{"compound": "Ga2MoO6", "space_group": "P42/mnm", "system": "gap: HSE06, wavelength: 589, thickness: 500", "method": "r2SCAN with independent particles and HSE06's gap, at long wavelengths", "static refractive index in the independent-particle approximation": 2.40, "long-wavelength birefringence in the independent-particle approximation": 0.148}
{"compound": "BaLa2ZnO5", "space_group": "I4/mcm", "system": "gap: HSE06, wavelength: 589, thickness: 500", "method": "r2SCAN with independent particles and HSE06's gap, at long wavelengths", "static refractive index in the independent-particle approximation": 2.03, "long-wavelength birefringence in the independent-particle approximation": 0.016}
{"compound": "Cd₁₅Hg₈Mg₈PbSe₃₂", "space_group": "P4̄", "system": "gap: own, wavelength: 589, thickness: 500", "method": "r2SCAN with independent particles and HSEsol's gap, at long wavelengths", "static refractive index in the independent-particle approximation": 2.53, "long-wavelength birefringence in the independent-particle approximation": 0.002}
{"compound": "In₈Zn₈SbP₇S₈", "space_group": "P1", "system": "gap: HSE06, wavelength: 589, thickness: 500", "method": "r2SCAN with independent particles and HSE06's gap, at long wavelengths", "static refractive index in the independent-particle approximation": 2.68, "long-wavelength birefringence in the independent-particle approximation": 0.037}
{"compound": "GaIn₃P₄", "space_group": "P4̄3m", "system": "gap: HSE06, wavelength: 589, thickness: 500", "method": "r2SCAN with independent particles and HSE06's gap, at long wavelengths", "static refractive index in the independent-particle approximation": 3.02, "long-wavelength birefringence in the independent-particle approximation": 0.000}
{"compound": "rutile SnO₂", "space_group": "P4₂/mnm", "system": "gap: G0W0, wavelength: 589, thickness: 500", "method": "r2SCAN with independent particles and G0W0's gap, at long wavelengths", "static refractive index in the independent-particle approximation": 1.91, "long-wavelength birefringence in the independent-particle approximation": 0.077, "observed": "refractive index = 2.006 (rutile), size of the birefringence = 0.1 (cassiterite, single crystal, at 589 nm)"}
{"compound": "ScCuBaS₃", "space_group": "Cmcm", "system": "gap: HSE06, wavelength: 589, thickness: 500", "method": "r2SCAN with independent particles and HSE06's gap, at long wavelengths", "static refractive index in the independent-particle approximation": 2.54, "long-wavelength birefringence in the independent-particle approximation": 0.136}
{"compound": "LaKS₂", "space_group": "R3̄m", "system": "gap: HSE06, wavelength: 589, thickness: 500", "method": "r2SCAN with independent particles and HSE06's gap, at long wavelengths", "static refractive index in the independent-particle approximation": 2.12, "long-wavelength birefringence in the independent-particle approximation": 0.116}